We ran transition-state theory on rev-vdW-DF2//r²SCAN+rVV10 on the reaction O-H* + POCl3 → O-POCl2* + HCl (first ligand exchange) on α-cristobalite SiO2(101) with a single-silanol density of 4.9 nm⁻² (simulation cell of area 1.63 nm²) (remark: r2SCAN+rVV10 missed its lab check on barriers) and found that its log10 of the rate of crossing the barrier in s⁻¹ (from the gas at 1 Torr, per free site, 100 °C) is -12.4, its log10 of the rate of crossing the barrier in s⁻¹ (from the gas at 1 Torr, per free site, 200 °C) is -9.8, its log10 of the rate of crossing the barrier in s⁻¹ (from the gas at 1 Torr, per free site, 300 °C) is -8.1, its log10 of the rate of crossing the barrier in s⁻¹ (from the gas at 1 Torr, per free site, 400 °C) is -6.9, its log10 of the rate constant of crossing the barrier in s⁻¹ (from the adsorbed state, 100 °C) is -7.9 and its log10 of the rate constant of crossing the barrier in s⁻¹ (from the adsorbed state, 200 °C) is -3.8. We ran transition-state theory on rev-vdW-DF2//r²SCAN+rVV10 on the etch step (*Si)2(*SiH)Si• + SF4(g) → (*Si)2(*SiH)SiF + SF3(g) (the dangling bond taking F from SF4) on Si(100)-(2×1), with one H on each dimer atom (1.18 nm² cell) (remark: r2SCAN+rVV10 missed its lab check on barriers; semilocal DFT tends to lower or remove radicals' barriers) and found that its log10 of the rate of crossing the barrier in s⁻¹ (from the gas at 1 Torr, per free site, 250 °C) is 4.0, its log10 of the rate of crossing the barrier in s⁻¹ (from the gas at 1 Torr, per free site, 600 °C) is 3.3, its log10 of the rate constant of crossing the barrier in s⁻¹ (from the adsorbed state, 25 °C) is 8.0, its log10 of the rate constant of crossing the barrier in s⁻¹ (from the adsorbed state, 250 °C) is 10.2 and its log10 of the rate constant of crossing the barrier in s⁻¹ (from the adsorbed state, 600 °C) is 11.4. We ran transition-state theory on RPBE//r²SCAN+rVV10 on the etch step (*Ge)3GeCl + HF(g) → (*Ge)2GeClF + *GeH (HF breaking the Ge-Ge back bond) on Ge(111) covered by 1 ML H (one per top Ge atom) (cell area 1.25 nm²) (remark: r2SCAN+rVV10 missed its lab check on barriers) and found that its log10 of the rate of crossing the barrier in s⁻¹ (from the gas at 1 Torr, per free site, 25 °C) is -33.6, its log10 of the rate of crossing the barrier in s⁻¹ (from the gas at 1 Torr, per free site, 250 °C) is -18.0 and its log10 of the rate of crossing the barrier in s⁻¹ (from the gas at 1 Torr, per free site, 600 °C) is -9.5. We ran transition-state theory on HSE06-D3(BJ)//r²SCAN+rVV10 with a ωB97M-V cluster correction on the reaction N-AlMe(NH2)* + NH3 → N-Al(NH2)2* + CH4 (co-reactant's ligand exchange; following N-H* + AlMe3 → N-AlMe2* + CH4 and then N-AlMe2* + NH3 → N-AlMe(NH2)* + CH4; the grafted Al is bonded to one N and two NH2 of the surface) on β-phase Si3N4(0001) at coverages of 6.0 NH2 nm⁻² and 6.0 NH nm⁻² (simulation cell of area 1.50 nm²) (remark: r2SCAN+rVV10 missed its lab check on barriers) and found that its log10 of the rate of crossing the barrier in s⁻¹ (from the gas at 1 Torr, per free site, 100 °C) is -15.6, its log10 of the rate of crossing the barrier in s⁻¹ (from the gas at 1 Torr, per free site, 200 °C) is -11.7, its log10 of the rate of crossing the barrier in s⁻¹ (from the gas at 1 Torr, per free site, 300 °C) is -9.1, its log10 of the rate of crossing the barrier in s⁻¹ (from the gas at 1 Torr, per free site, 400 °C) is -7.3, its log10 of the rate constant of crossing the barrier in s⁻¹ (from the adsorbed state, 100 °C) is -11.3 and its log10 of the rate constant of crossing the barrier in s⁻¹ (from the adsorbed state, 200 °C) is -6.4. When the etch step *SnF2 + HCl(g) → *SnF2-Cl + H (on 1 O) (HCl splitting its H-Cl bond) on fluorinated rutile SnO2(110) slab with a terminal F density of 4.7 nm⁻² and a bridging F density of 4.7 nm⁻² (Sn site with starting neighbours O 2.02, O 2.02, O 2.03, O 2.03, F 2.08, F 2.08 Å, cell area 1.29 nm²) is calculated with transition-state theory on rev-vdW-DF2//r²SCAN+rVV10 (remark: not checked against measurements; sensitive to the slab's thickness), the log10 of the rate of crossing the barrier in s⁻¹ (from the gas at 1 Torr, per free site, 25 °C) is -15.7, the log10 of the rate of crossing the barrier in s⁻¹ (from the gas at 1 Torr, per free site, 250 °C) is -8.1 and the log10 of the rate of crossing the barrier in s⁻¹ (from the gas at 1 Torr, per free site, 600 °C) is -3.9. When the reaction O-Ti(OEt)3* + H2O → O-Ti(OH)(OEt)2* + EtOH (co-reactant's ligand exchange; following O-H* + Ti(OEt)4 → O-Ti(OEt)3* + EtOH; the grafted Ti is bonded to one O and one OH of the surface) on anatase TiO2(001) surface hydroxylated with 4.7 singly coordinated (terminal) OH per nm² (surface supercell of 1.28 nm²) is calculated with transition-state theory on r²SCAN+rVV10 (remark: this method missed its lab check on barriers; the products lie above the transition state), the log10 of the rate of crossing the barrier in s⁻¹ (from the gas at 1 Torr, per free site, 100 °C) is 1.0, the log10 of the rate of crossing the barrier in s⁻¹ (from the gas at 1 Torr, per free site, 200 °C) is 1.1, the log10 of the rate of crossing the barrier in s⁻¹ (from the gas at 1 Torr, per free site, 300 °C) is 1.2, the log10 of the rate of crossing the barrier in s⁻¹ (from the gas at 1 Torr, per free site, 400 °C) is 1.3, the log10 of the rate constant of crossing the barrier in s⁻¹ (from the adsorbed state, 100 °C) is 4.8 and the log10 of the rate constant of crossing the barrier in s⁻¹ (from the adsorbed state, 200 °C) is 6.6.